Simulation summary

HSE06 gives the H interstitial near the SiO₂/4H-SiC(11-20) interface (2.2 Å into the amorphous SiO2 from interface 1, bonded to 1 O at charge +1, bonded to 1 O at charge -1) (remark: one site in one model; the H stays a proton, with its electrons on the stack's own atoms; its depth differs with its charge) a net magnetic moment (spin only) in charge state -1 of 0.00 Bohr magnetons, a H–O bond length, the shortest bond of the H atom, in charge state -1 of 0.977 Å and an IAO atomic charge of H for the defect in charge state -1 of 0.39 e.